With PET-MAD-S 1.6 (machine-learned potential), we obtain for O4SeTi in Cmmm, No. 65 a G_H of 70.52 GPa, a Young's modulus (Voigt–Reuss–Hill average) of 184.8 GPa, a polycrystalline Poisson's ratio ν (Hill average) of 0.310, a longitudinal sound speed in the polycrystalline material of 7.285 km s⁻¹, a polycrystalline transverse sound velocity of 3.820 km s⁻¹ and a Debye temperature derived from elastic moduli of 573.2 K.
Calculations on natrite (sodium carbonate) (+2.4% biaxial strain in the (100) plane) with revPBE+D3(BJ) yield a strain energy E_s of 4.247 meV per atom and a direction-averaged in-plane stress σ_ip (positive for tension) of 2.392 GPa.
With GGA-PBEsol, we obtain for a 2D sheet of germanium disulfide (GeS2) (+1.6% biaxial strain in its plane) an electron affinity of 4.39 eV.
Calculations on La5O9Y in R3, No. 146 (+3.6% biaxial strain in the (0001) plane, other dimensions held) with GGA-PBE yield a directionally averaged hole effective mass (harmonic mean) of 2.215 mₑ, a strain energy E_s of 34.42 meV per atom and a direction-averaged in-plane stress σ_ip (positive for tension) of 8.055 GPa.
Calculations on SrNi2Ge2 in I4/mmm with GGA-PBEsol yield a density of states within about 0.2 eV of the Fermi energy of 0.635 states/eV per atom, an intraband plasma frequency ω_p (isotropic average) of 5.124 eV, a bare in-plane plasma frequency ω_p,ab of 5.256 eV, a Drude ħω_p (c-axis component) of 4.848 eV, a directionally averaged resistivity–mean free path product of 10.12 10⁻¹⁶ Ω m² and a basal-plane ρλ of 9.190 10⁻¹⁶ Ω m².
Calculations on a 2D sheet of InSbSeTe2 with LAK (remark: doubtful) yield an ionization energy of 5.66 eV.
Calculations on AgNi in R-3m, No. 166 with GGA-PBEsol yield a Debye temperature derived from elastic moduli of 341.2 K.
Calculations on β-indium monoselenide (+1% biaxial strain in the (0001) plane) with PBE+D3(BJ) yield a volume of 29.8 Å³ per atom.
Calculations on BiIn5Sb4 in R3m, No. 160 (+0.8% biaxial strain in the (0001) plane) with GGA-PBEsol yield an out-of-plane strain ε_⊥ for the (0001) orientation of -0.506 %.
Calculations on Al4As5Ga3P2 in Cm, No. 8 (-3% biaxial strain in the (010) plane) with GGA-PBEsol yield a largest As–ligand distance in the first coordination shell of 2.432 angstrom and an out-of-plane strain ε_⊥ for the (010) orientation of 2.071 %.
Calculations on As3Ca5H in P63/mcm, No. 193 (-1% biaxial strain in the (0001) plane) with GLLB-SC yield a directionally averaged hole effective mass (harmonic mean) of 0.254 mₑ.
Calculations on Al in Fm-3m with GGA-PBEsol yield a bulk modulus of 84 GPa. When Al (Fm-3m) is measured, the bulk modulus is 75 GPa (293 K).